First-principles data

Within transition-state theory on r2SCAN+rVV10, Mo(CO)6 adsorbed on a full inhibitor layer of CF3COOH (bound by CF3COOH → C2O2F3* + ½ H2; 5.6 per nm²), less one molecule per cell, on pristine (100) surface of TiN (surface cell area 1.78 nm²) (remark: not checked against measurements; with estimated vibrations) is found to have an Arrhenius activation energy of molecular desorption at 250 °C of 0.64 eV, a log10 of the pre-exponential factor for molecular desorption in s⁻¹ at 250 °C of 16.4, a log10(k_des/s⁻¹) for molecular desorption at 150 °C of 8.8, a log10(k_des/s⁻¹) for molecular desorption at 250 °C of 10.3 and a log10(k_des/s⁻¹) for molecular desorption at 350 °C of 11.2.

The reaction O-H* + MoCl5 → O-MoCl4* + HCl at a full inhibitor layer of benzoic acid (bound by PhCOOH + OH* → C7H5O2* + H2O; 3.4 per nm²), less one molecule per cell, on amorphous SiO2 with 4.1 OH per nm² (1.45 nm² cell, gas at 10 Pa) was studied in transition-state theory on HSE06-D3(BJ)//r2SCAN+rVV10 (remark: not checked against measurements; one patch of a glass that a learned potential made; the slab has a lower form; with estimated vibrations), where its base-10 logarithm of the per-site net rate in s⁻¹ at 250 °C, assuming no competing reactions equals -4.9, its base-10 logarithm of the per-site net rate in s⁻¹ at 400 °C, assuming no competing reactions equals -4.1 and its base-10 logarithm of the per-site net rate in s⁻¹ at 550 °C, assuming no competing reactions equals -3.6.

The reaction MoO2Cl2 → MoO2Cl* + Cl* at a full inhibitor layer of (dimethylamino)trimethylsilane (bound by SiMe3(NMe2) → SiC5H14N* + ½ H2; 1.9 per nm²) on bare Ir(111) (1.59 nm² cell) was studied in rev-vdW-DF2//r2SCAN+rVV10 (remark: not checked against measurements; from a constrained structure, not a true saddle; the inhibitors move aside, over an unknown barrier; the top may be a constrained point on the way into the layer), where its TS energy relative to separated reactants equals -0.06 eV and its E_TS(inhibited) − E_TS(uninhibited), each at its best site equals 1.76 eV.

H2 adsorbed on a full inhibitor layer of C6H6 (bound by C6H6 → C6H5* + ½ H2; 2.7 per nm²) on clean (110) surface of tungsten (surface cell area 1.48 nm²) was studied in r2SCAN+rVV10 (remark: this method missed its lab check on layers' densities and losses), where its E_ads of the molecule (negative = bound) equals -0.08 eV.

The reaction Ru(CO)3(tmm·H)* + H2 → RuH(CO)3* + tmm·H2 on amorphous MoO3 with 4.1 OH per nm² (a model of molybdenum's native oxide), carrying the product of O-H* + Ru(tmm)(CO)3 → O-Ru(CO)3(tmm·H)* (1.46 nm² surface unit cell, gas-phase pressure of 10 Pa) was studied in transition-state theory on optB88-vdW//r2SCAN+rVV10 (remark: not checked against measurements; one patch of a glass that a learned potential made), where its base-10 logarithm of the per-site net rate in s⁻¹ at 150 °C, assuming no competing reactions equals -11.6, its base-10 logarithm of the per-site net rate in s⁻¹ at 250 °C, assuming no competing reactions equals -8.8, its base-10 logarithm of the per-site net rate in s⁻¹ at 350 °C, assuming no competing reactions equals -7.0 and its base-10 logarithm of the per-site net rate in s⁻¹ at 450 °C, assuming no competing reactions equals -5.6.

The reaction Al(iBu)3 → Al(iBu)2* + iBu* (Al(iBu)3 = triisobutylaluminium) at a full inhibitor layer of butanethiol (bound by BuSH → C4H9S* + ½ H2; 5.9 per nm²) on clean (110) surface of molybdenum (1.54 nm² surface unit cell, gas-phase pressure of 10 Pa) was studied in transition-state theory on optB88-vdW//r2SCAN+rVV10 (remark: not checked against measurements; a surface atom is drawn up, over an unknown barrier; from a constrained structure, not a true saddle; its electronic state is in doubt; the final products' energy is unknown; the inhibitors move aside, over an unknown barrier; with estimated vibrations), where its base-10 logarithm of the per-site net rate in s⁻¹ at 150 °C, assuming no competing reactions equals -92.6, its base-10 logarithm of the per-site net rate in s⁻¹ at 250 °C, assuming no competing reactions equals -75.6 and its base-10 logarithm of the per-site net rate in s⁻¹ at 350 °C, assuming no competing reactions equals -64.0.

Within transition-state theory on ωB97M-V//r2SCAN+rVV10, the reaction Mo(cht)(CO)2* + H2 → Mo(cht)(CO)(H2)* + CO on β-Si3N4(0001) with 6.0 OH and 6.0 NH per nm², carrying the product of Mo(cht)(CO)3 → Mo(cht)(CO)2* + CO (1.50 nm² surface unit cell, gas-phase pressure of 10 Pa) (remark: not checked against measurements; a lower path may exist; the precursor's own reaction is doubtful; the slab has a lower form) is found to have a base-10 logarithm of the per-site net rate in s⁻¹ at 150 °C, assuming no competing reactions of -14.1, a base-10 logarithm of the per-site net rate in s⁻¹ at 250 °C, assuming no competing reactions of -10.8, a base-10 logarithm of the per-site net rate in s⁻¹ at 350 °C, assuming no competing reactions of -8.6 and a base-10 logarithm of the per-site net rate in s⁻¹ at 450 °C, assuming no competing reactions of -7.0.

The reaction MoO2Cl2 → MoOCl2* + O* at a full inhibitor layer of butylphosphonic acid (bound by BuPO3H2 → PC4H10O3* + ½ H2; 5.4 per nm²), less one molecule per cell, on clean (0001) surface of cobalt (1.47 nm² surface unit cell, gas-phase pressure of 10 Pa) was studied in transition-state theory on optB88-vdW//r2SCAN+rVV10 (remark: not checked against measurements; from a constrained structure, not a true saddle; the inhibitors move aside, over an unknown barrier; the top may be a constrained point on the way into the layer; with estimated vibrations), where its log10(k/s⁻¹) from the adsorbed state at 400 °C equals 4.3.